{"formula": "amorphous In2O3", "case": "reaction In-O + HBr → In-Br + H-O of one molecule with one In-O bond, at one 2.07 Å bond picked for a low transition state and for a low product, with the attacked In bonded to 5 O, and the leaving O to 3 In at angles of 93° and 115° to the bond", "xc": "r2SCAN+rVV10", "remark": "a learned potential made the glass; other bonds change too; the molecule splits at another bond first; the attacked bond doesn't fully break", "zero-point correction to the reaction energy (from the free gas and the empty glass) [eV]": 0.12}
{"formula": "hydroxylated α-cristobalite SiO2(101) with 4.9 single silanols per nm²", "case": "reaction O-VO(OiPr)2* + O → O-VO(OiPr)(OCMe2)* + OH (hydrogen abstraction by a radical; following O-H* + VO(OiPr)3 → O-VO(OiPr)2* + iPrOH; the grafted V is bonded to one O of the surface), surface cell area 1.63 nm²", "xc": "r2SCAN+rVV10", "zero-point correction to the reaction energy (from the separated reactants to the separated products) [eV]": -0.11}
{"formula": "amorphous Si2N2O surface with 1.7 NH2/nm², 3.4 OH/nm² and 3.4 NH/nm²", "case": "etch step (*NH)(*O)SiF2 + HF(g) + NH3(g) → (*NH)SiF3 + *OH + NH3(g) (HF breaking the Si-O back bond, with NH3 as the proton's relay; once the site has reacted with 1 HF), at the Si initially bonded to F at 1.58 and 1.60 Å, O at 1.62 Å and N at 1.68 Å, breaking its 1.62 Å bond, 1.18 nm² cell", "xc": "r2SCAN+rVV10", "remark": "its edge-sharing tetrahedra may be unusually reactive; one patch of a glass that a learned potential made; one site of one small amorphous model; the surface is metastable, as it has a lower form", "zero-point correction to the reaction energy (from the separated reactants to the separated products) [eV]": 0.10}
{"formula": "amorphous La2Si2O7", "case": "reaction Si-O + HBr → Si-Br + H-O of one molecule with one Si-O bond, at one 1.63 Å bond picked as typical, with the attacked Si bonded to 4 O, and the leaving O to 1 Si and 2 La at angles of 103° and 134° to the bond", "xc": "r2SCAN+rVV10", "remark": "a learned potential made the glass; other bonds change too; the molecule splits at another bond first", "zero-point correction to the reaction energy (from the free gas and the empty glass) [eV]": 0.13}
{"formula": "β-Si3N4(0001) with OH and NH coverages of 6.0 and 6.0 nm⁻²", "case": "etch step (*N)2Si(OH)2 + H2O(g) → (*N)Si(OH)3 + *NH (H2O breaking the Si-N back bond; once the site has reacted with 1 H2O; the site also has a dative bond to *NH2), 1.50 nm² supercell", "xc": "r2SCAN+rVV10", "remark": "includes the relief of any strain from the step before; other bonds change too; the surface is metastable, as it has a lower form", "zero-point correction to the reaction energy (from the separated reactants to the product) [eV]": 0.06}
{"formula": "Si0.5Ge0.5(100)-(2×1), with one F on each dimer atom", "case": "etch step F(g) → F (on its neighbour Si), with none of the surface's bonds parted, though Ge-Si is stretched to 3.0 Å (the first reaction of F• near the Ge-Si back bond of (*Si)2(*SiF)GeF), near the site: one Si atom starts bonded to Si at 2.35, Ge at 2.39, Ge at 2.40, Ge at 2.40 Å, 1.22 nm² cell", "xc": "r2SCAN+rVV10", "remark": "its electronic state is in doubt; one random arrangement of the alloy", "zero-point correction to the reaction energy (from the separated reactants to the product) [eV]": 0.05}
{"formula": "hydroxylated monoclinic HfO2(-111) with 2.3 terminal and 2.3 bridging OH/nm²", "case": "reaction O-H* + MoF6 → O-MoF5* + HF (first ligand exchange), surface cell area 1.31 nm²", "xc": "r2SCAN+rVV10", "remark": "a surface atom is also pulled from its site; other bonds change too", "zero-point correction to the reaction energy (from the separated reactants to the separated products) [eV]": -0.05}
{"formula": "vitreous Y2O3", "case": "reaction Y-O + H2 → Y-H + H-O of one molecule with one Y-O bond, one typical site: 2.29 Å bond, attacked Y with 6 O neighbors, leaving O with 4 Y neighbors, angles to the bond 99°, 114° and 120°", "xc": "r2SCAN+rVV10", "remark": "a learned potential made the glass; other bonds change too; the molecule splits at another bond first; the attacked bond doesn't fully break", "zero-point correction to the reaction energy (from the free gas and the empty glass) [eV]": 0.21}